Computed values

Crystal, Symmetry, Functional, Calculated electronic band gap [eV]
triclinic NaGdGe₂₈Se₆S₂₄, P1̄, r²SCAN, 1.31